1. gas-phase reaction Pt(MeCp)Me3 → PtMe3 + MeCp: CCSD(T)//PBE0-D3(BJ) (remark: not checked against measurements) bond dissociation enthalpy at 298 K 321.8 kJ/mol
2. gas-phase reaction Zr(NiPr2)4 → Zr(NiPr2)3 + NiPr2: ωB97M(2)//PBE0-D3(BJ) (remark: not checked against measurements; the functionals disagree widely) bond dissociation enthalpy at 298 K 342.8 kJ/mol
3. gas-phase reaction BMe3(NHMe2) → BMe3 + HNMe2: r2SCAN-D4//PBE0-D3(BJ) (remark: this method missed its lab check) bond dissociation enthalpy at 298 K 74.2 kJ/mol
4. gas-phase reaction Rh(thd)(CO)2 → Rh(thd)(CO) + CO, thd: 2,2,6,6-tetramethyl-3,5-heptanedionato: r2SCAN-D4//PBE0-D3(BJ) (remark: not checked against measurements) bond dissociation enthalpy at 298 K 241.3 kJ/mol